We ran DFT (r2SCAN) on TiV2B4 in Immm and found that its elastic modulus c11 is 663 GPa, its elastic modulus c12 is 134 GPa, its elastic modulus c13 is 65.8 GPa, its elastic modulus c22 is 501 GPa, its elastic modulus c23 is 128 GPa and its elastic modulus c33 is 680 GPa.
We ran r²SCAN+U on Fe2ScSnO6 in P1 and found that its mean Bader atomic volume of iron is 8.8 Å^3, its mean Bader atomic volume of scandium is 8.5 Å^3, its mean Bader atomic volume of tin is 10.0 Å^3 and its mean Bader atomic volume of oxygen is 12.8 Å^3.
We ran DFT (r2SCAN) on Sc3CSe2 in Immm and found that its number of electrons in occupied 3d states per Sc atom is 1.8, its scandium 3d band centre (filled states only, Fermi level at zero) is -3.32 eV, its number of electrons in occupied 2p states per C atom is 3.5, its carbon 2p band centre (filled states only, Fermi level at zero) is -2.44 eV, its number of electrons in occupied 4p states per Se atom is 4.7 and its selenium 4p band centre (filled states only, Fermi level at zero) is -4.71 eV.
When CrB-type YbSi in Cmcm is calculated with DFT (r2SCAN), the abs. cross section per particle volume (small sphere in water, 400–700 nm) is 14 μm²/μm³ and the abs. cross section per particle volume (small sphere in water, 700–1350 nm) is 9.0 μm²/μm³.
We ran DFT (r2SCAN) on the Nb-Co-Ni-Pt compound NbCoNiPt in Pmmm and found that its ρλ figure of merit along the worst transport axis is 26.9 ×10⁻¹⁶ Ω m².
When zinc scandium indium sulfide (ZnScInS3) in Cmcm is calculated with hybrid DFT (HSE06), the calculated E_g (direct) is 2.37 eV and the calculated E_g (with SOC) is 2.05 eV.
When the La-Rh-Cu compound La2RhCu in Amm2 is calculated with DFT (r2SCAN), the plasma energy is 4.17 eV, the rms band velocity at the Fermi level is 4.84 ×10⁵ m/s, the interconnect figure of merit ρλ is 14.1 ×10⁻¹⁶ Ω m², the lowest free-carrier plasma energy is 3.63 eV, the largest principal plasma frequency is 4.56 eV and the best-axis ρλ is 11.4 ×10⁻¹⁶ Ω m².
When rhodium iridium sulfide (Rh2IrS6) in C2/m is calculated with DFT (r2SCAN), the E_f is -0.5 eV per atom.